Compound	Space group	Method	Energy relative to the P6/mmm ordering [meV/atom]
MgSiB₄	Immm	MACE-MPA-0 (machine-learned potential)	24.67